Simulation summary

At the r2SCAN meta-GGA level, the Ni3Al/α-Ga2O3(0001) metal-semiconductor junction shows an interface energy of -0.08 J/m2.

At the r2SCAN meta-GGA level, the Nb3Au/AlN(10-10) metal-semiconductor junction shows an interface energy of 1.91 J/m2.

At the r2SCAN meta-GGA level, PtSn on ZnO(000-1) shows an interface energy of 1.31 J/m2.

According to r2SCAN meta-GGA, MoSi2 on β-Ga2O3(001) has an interface energy of 1.77 J/m2.

At the r2SCAN meta-GGA level, the Ti5Ge3/6H-SiC(0001) metal-semiconductor junction shows an interface energy of 2.02 J/m2.

At the r2SCAN meta-GGA level, the Pd3B/InGaAs2(110) metal-semiconductor junction shows an interface energy of 0.40 J/m2.

According to r2SCAN meta-GGA, the MgRh/Si(111) metal-semiconductor junction has an interface energy of -0.85 J/m2.

According to r2SCAN meta-GGA, the ZrCr2/SiGe(110) metal-semiconductor junction has an interface energy of -0.29 J/m2.

At the r2SCAN meta-GGA level, the YAu/GaN(000-1) metal-semiconductor junction shows an interface energy of 0.68 J/m2.

At the r2SCAN meta-GGA level, the Yb3Si5/GaAs(110) metal-semiconductor junction shows an interface energy of 0.08 J/m2.

According to r2SCAN meta-GGA, the NiP/3C-SiC(110) metal-semiconductor junction has an interface energy of 1.93 J/m2.

At the r2SCAN meta-GGA level, the Zn/AlN(10-10) metal-semiconductor junction shows an interface energy of 1.64 J/m2.